First-principles data

## non-crystalline Ga2O3, O atom (neighbours Ga at 1.85 Å (which has 4 O), Ga at 1.89 Å (4 O), Ga at 1.96 Å (5 O); 3.46 Å from the defect) at an O vacancy holding one H (charge 0; as H on metal; the missing O was bonded to 3 Ga; nearest metals Ga at 1.6 Å, Ga at 2.0 Å, Ga at 2.1 Å, Ga at 3.3 Å and Ga at 3.4 Å)
r2SCAN results
remark: a learned potential made the glass; this form is never the stable one in HSE06
net s spin on the atom (in its PAW sphere): 0.006 electrons
net p spin on the atom (in its PAW sphere): 0.036 electrons